Simulation summary

Q: What does GGA-PBEsol give for Mo at the Ge position (Mo_Ge) in orthorhombic GeCu2O4 [Fddd, No. 70] (site fraction 1/4)?
A: The total spin magnetic moment of the cell is 0.000 μB and the highest spin moment of any atom is 0.451 μB.

Task: estimate the r²SCAN result for Al substituting for Be in NaBeP [P-6m2] (12.5% Al) (remark: doubtful).
Answer: total spin magnetic moment of the cell 0.334 μB and highest spin moment of any atom 0.030 μB

Task: estimate the r²SCAN+D3(BJ)-ATM result for a neutral missing H atom (v_H) (site 1 of 2) in orthorhombic ZnP2O4H4 [Pmma, No. 51] (44-atom host supercell).
Answer: total spin magnetic moment of the cell 1 μB and highest spin moment of any atom 0.109 μB

Q: What does GGA-PBEsol give for Te at the Ga position (Te_Ga) (3-fold site) in tetragonal FeGa3 [P42/mnm, No. 136] (site fraction 1/24) (remark: doubtful: the moment doesn't fit the electron count, so bands are partly filled on this k-mesh)?
A: The total spin magnetic moment of the cell is 0.860 μB and the highest spin moment of any atom is 0.341 μB.